Benchmark for sigma-phase Ta2Al

Density: experiment: 12.774 g/cm³ (X-ray) | calculated: GGA-PBEsol 12.88 g/cm³; r²SCAN 12.69 g/cm³; GGA-PBE 12.55 g/cm³
Formation energy: experiment: -34.2 kJ/mol, or -0.118 eV/atom (formation enthalpy, 298 K, Knudsen effusion mass spectrometry) | calculated: PBE0 -0.356 eV/atom; GGA-PBE -0.249 eV/atom; vdW-DF-cx -0.235 eV/atom; MACE-MPA-0 (machine-learned potential) -0.247 eV/atom; r²SCAN -0.302 eV/atom; DFT-LDA -0.243 eV/atom; vdW-DF3-opt2 -0.238 eV/atom; rev-vdW-DF2 -0.237 eV/atom; HSE -0.326 eV/atom; r2SCAN+rVV10 -0.293 eV/atom; rVV10 -0.244 eV/atom; vdW-DF2 -0.238 eV/atom; HSEsol -0.321 eV/atom; GGA-PBEsol -0.246 eV/atom
Lattice constant c: experiment: 5.232 Å (Nb2Al type) | calculated: SCAN 5.152 Å; HSE 5.153 Å; r2SCAN+rVV10 5.176 Å; optB86b-vdW 5.187 Å; rVV10 5.244 Å; r²SCAN 5.195 Å; r2SCANh 5.177 Å; r2SCAN0 5.176 Å; rev-vdW-DF2 5.189 Å; PBE0 5.191 Å; GGA-PBEsol 5.164 Å; GGA-PBE 5.216 Å; DFT-LDA 5.117 Å; vdW-DF-cx 5.171 Å
Band gap: experiment: 0 eV (metallic, no gap) | calculated: r2SCAN+SOC 0.00 eV; revTPSS 0.00 eV; r²SCAN 0.00 eV; GGA-PBE 0.00 eV; HSE 0.00 eV; N12 0.00 eV; optPBE-vdW 0.00 eV; GGA-PBEsol 0.00 eV; r2SCAN-L 0.00 eV
Lattice constant a: experiment: 9.828 Å (Nb2Al type) | calculated: BEEF-vdW 9.941 Å; PBE0 9.916 Å; HSEsol 9.854 Å; OFR2 9.853 Å; HSE 9.91 Å; r2SCAN+D3 9.859 Å; GGA-PBEsol 9.852 Å; r²SCAN 9.904 Å; revTPSS 9.847 Å; revPBE+D3 9.801 Å; DFT-LDA 9.775 Å; MS2 9.839 Å; RPBE 10 Å; GGA-PBE 9.939 Å
Lattice thermal conductivity at 300 K: experiment: 11.1 W/(m K) (thermal conductivity) | calculated: r²SCAN 22 W/(m K)